Calculated properties

With PET-MAD-S 1.6+D3(BJ) (machine-learned potential), we obtain for Cd$_2$Mg$_3$STe$_4$ (R3m, #160) a Hill shear modulus of 13.26 GPa, a Young's modulus E in the Hill approximation of 35.83 GPa, a C$_{11}$ of 61.88 GPa, a C$_{12}$ of 30.21 GPa, a C$_{13}$ of 27.27 GPa and a C$_{33}$ of 68.70 GPa. Calculations on Sc$_2$InN$_3$ (P2$_1$/m, #11) with PET-OMAD-S (machine-learned potential) yield a Hill shear modulus of 116.3 GPa, a Young's modulus E in the Hill approximation of 289.6 GPa, a Poisson's ratio (Voigt–Reuss–Hill average) of 0.245, a polycrystalline P-wave velocity of 7.653 km s⁻¹, a S-wave velocity of the polycrystalline material of 4.445 km s⁻¹ and a Debye temperature (elastic) of 648.6 K. With MACE-MPA-0 (machine-learned potential), we obtain for ZnSnTeO$_6$ (P312, #149) a Hill shear modulus of 43.20 GPa, a Young's modulus E in the Hill approximation of 115.1 GPa, a C$_{11}$ of 239.5 GPa, a C$_{12}$ of 119.6 GPa, a C$_{13}$ of 56.94 GPa and a C$_{33}$ of 144.4 GPa. Calculations on BaSrMg (Imma, #74) with PET-MAD-S 1.6 (machine-learned potential) yield a Hill shear modulus of 8.27 GPa, a Young's modulus E in the Hill approximation of 20.07 GPa, a Poisson's ratio (Voigt–Reuss–Hill average) of 0.214, a polycrystalline P-wave velocity of 2.773 km s⁻¹, a S-wave velocity of the polycrystalline material of 1.673 km s⁻¹ and a Debye temperature (elastic) of 152.9 K. Calculations on RbCsPtF$_6$ (P312, #149) with SevenNet-0 (machine-learned potential) yield a Hill shear modulus of 5.34 GPa, a Young's modulus E in the Hill approximation of 14.40 GPa, a C$_{11}$ of 30.41 GPa, a C$_{12}$ of 20.10 GPa, a C$_{13}$ of 9.70 GPa and a C$_{33}$ of 16.12 GPa. With PET-OMAD-S (machine-learned potential), we obtain for InCdBiBr$_4$Cl$_2$ (C2, #5) a Hill shear modulus of 5.40 GPa, a Young's modulus E in the Hill approximation of 14.70 GPa, a highest Gamma-point phonon wavenumber of the calculated cell of 196.4 1/cm, a formation energy referenced to the P312 phases of InCdBiCl$_6$ and InCdBiBr$_6$ of 1.035 meV per atom, a Poisson's ratio (Voigt–Reuss–Hill average) of 0.362 and a polycrystalline P-wave velocity of 2.338 km s⁻¹. Calculations on GaAlPBi (P-4m2) with PET-OMAD-S (machine-learned potential) yield a Hill shear modulus of 23.46 GPa, a Young's modulus E in the Hill approximation of 61.83 GPa, a C$_{11}$ of 92.81 GPa, a C$_{12}$ of 31.02 GPa, a C$_{13}$ of 47.31 GPa and a C$_{33}$ of 71.92 GPa. With MACE-MPA-0 (machine-learned potential), we obtain for CrGe$_4$ (Im-3m, #229) a Hill shear modulus of 50.59 GPa, a Young's modulus E in the Hill approximation of 126.0 GPa, a C$_{11}$ of 134.9 GPa, a C$_{12}$ of 56.23 GPa, a C$_{44}$ of 59.86 GPa and a Poisson's ratio (Voigt–Reuss–Hill average) of 0.245. Calculations on TaPtAl (F-43m) with PET-MAD-S 1.6 (machine-learned potential) yield a Hill shear modulus of 66.79 GPa, a Young's modulus E in the Hill approximation of 177.4 GPa, a C$_{11}$ of 243.9 GPa, a C$_{12}$ of 136.2 GPa, a C$_{44}$ of 77.12 GPa and a Poisson's ratio (Voigt–Reuss–Hill average) of 0.328. Calculations on MgSc2SiO6 (R3) with SevenNet-0 (machine-learned potential) yield a Hill shear modulus of 86.55 GPa, a Young's modulus E in the Hill approximation of 222.3 GPa, a C$_{11}$ of 333.9 GPa, a C$_{12}$ of 156.5 GPa, a C$_{13}$ of 94.71 GPa and a C$_{33}$ of 231.3 GPa. Calculations on wurtz-stannite ZnAg$_2$SiS$_4$ with SevenNet-l3i5 (machine-learned potential) yield a Hill shear modulus of 17.39 GPa, a Young's modulus E in the Hill approximation of 47.47 GPa, a Poisson's ratio (Voigt–Reuss–Hill average) of 0.365, a polycrystalline P-wave velocity of 4.394 km s⁻¹, a S-wave velocity of the polycrystalline material of 2.024 km s⁻¹ and a Debye temperature (elastic) of 244.6 K. Calculations on K$_2$LiInBr$_2$Cl$_4$ (P1, #1) with GGA-PBEsol yield a Hill shear modulus of 5.11 GPa, a Young's modulus E in the Hill approximation of 13.34 GPa, a Poisson's ratio (Voigt–Reuss–Hill average) of 0.305, a polycrystalline P-wave velocity of 2.656 km s⁻¹ and a S-wave velocity of the polycrystalline material of 1.406 km s⁻¹.